Calculated properties

formula	symmetry	case	experiment	method	remark	result
C3H4I2O2	P2_1/c, monoclinic	external pressure of 1 GPa	-	DD-RSH-CAM	-	calculated Eg^dir 5.299 eV
WHf3S6Se2	C2/m, monoclinic	-	-	vdW-DF	-	mean density of states in a window of roughly ±0.4 eV centred on EF 0.352 states/eV per atom
AlMo4GeC2	P-6m2, hexagonal	(10-10) plane strained biaxially by -1.2%	-	HSE06	-	mean density of states in a window of roughly ±0.2 eV centred on EF 0.434 states/eV per atom; E(ε) − E(0) 4.974 meV/atom; mean biaxial stress (tension positive) -5.251 GPa
Lu2Si2O7	Fd-3m, cubic	-	-	PBEsol	-	elastic tensor component C44 138.6 GPa; Poisson's ratio (Hill) 0.247; longitudinal acoustic velocity (polycrystalline average) 7.389 km s⁻¹; transverse elastic wave velocity in the polycrystal 4.282 km s⁻¹; Debye temperature from elastic wave velocities 661.0 K
KLaTi2O6	Amm2	-	-	HSEsol	-	calculated Eg^dir 3.501 eV
BiCu2AgF8	I-4, tetragonal	-3.6% uniaxial strain parallel to [110]	-	PBEsol	-	cell volume per atom 13 Å³ per atom
C6H10ClNPbS2	P-1, triclinic	-	-	DD-PBE0	-	calculated bandgap energy 5.1 eV
MnCsF6	R-3m, rhombohedral	at the lattice parameters of CsReF6	-	AM05+SOC	-	net magnetization 0.2 μB/atom
Sb2Te3	-	2D sheet	-	PBE0@PBE	-	E_vac − E_CBM 3.8 eV
Al2NiMn	P4/mmm, tetragonal	-	-	RPA@PBEsol	doubtful: it includes the strain energy of another functional's geometry	enthalpy of formation -0.4 eV per atom
Si3Ge4	C2/m	at 4 GPa	-	r²SCAN	doubtful	electron band mass 0.26 mₑ
WY6O12	R-3, rhombohedral	-	-	HSE06	-	threshold energy for strong absorption (10 per micrometer) 5.014 eV; reflectivity at 589 nm 11.73 %; RI at 589 nm 2.042; imaginary part of the refractive index at 589 nm 0.000; RI at 193 nm 1.992; imaginary part of the refractive index at 193 nm 0.531
Kr	P6_3/mmc, hexagonal	-	Kr (solid, Fm-3m): band gap 11.7 eV (20 K, optical absorption)	LDA	-	calculated Eg^dir 6.848 eV
Hg3Cd2Te5	I-4m2, tetragonal	-	-	PET-OMat-S+D3(BJ) (machine-learned potential)	-	Hill shear modulus 11.77 GPa; Young's modulus (Voigt–Reuss–Hill average) 32.11 GPa; elastic tensor component C11 59.83 GPa; elastic tensor component C12 23.27 GPa; elastic tensor component C13 35.05 GPa; elastic tensor component C33 47.11 GPa
SiHBr3	P63	at 4 GPa	-	r2SCAN+D3(BJ)	-	cell volume per atom 23 Å³ per atom
BaSrHg2Sb2	P-3m1	-	-	WC	-	mean density of states in a window of roughly ±0.2 eV centred on EF 0.339 states/eV per atom